Calculated properties

crystal & symmetry & system & method & average outward relaxation of the first-neighbor shell around the defect [Å] & largest displacement of a host atom [Å] \\
\hline
Li2BaCaP2 & P-3m1 & neutral P vacancy, 54-atom cell & r2SCAN & 0.075 & 0.167 \\
LiCuAl₂Se₄ & I4̄, tetragonal & V_Li⁰ defect, 64-atom cell & r2SCAN & -0.123 & 0.123 \\
La₂ZrPd₉ & P4/mmm, tetragonal & V_La⁰ defect, 24-atom cell & r2SCAN & -0.070 & 0.144 \\
V₂NiAu & P4/mmm, tetragonal & neutral vanadium-on-Au antisite defect, 32-atom cell & r2SCAN & -0.037 & 0.046 \\
tetragonal Ag₂HgI₄ & - & V_I⁰ defect, 35-atom cell & r2SCAN & 1.331 & 1.938 \\
La2Zn4SnGe3 & P-4m2 & neutral Zn vacancy (site 3 of 3), 30-atom cell & r2SCAN & -0.192 & 0.339 \\
SrRhGe₃ & I4mm, tetragonal & Ge_Rh⁰ defect, 25-atom cell & r2SCAN & 0.152 & 0.159 \\
HfMoAs & P31m, trigonal & V_Mo⁰ defect, 27-atom cell & r2SCAN & -0.115 & 0.207 \\